Simulation summary

TaNbO5 [Pm] (under uniaxial strain of +1% in the [001] direction) was studied in HSE06@PBE, where its calculated smallest direct gap equals 4.338 eV.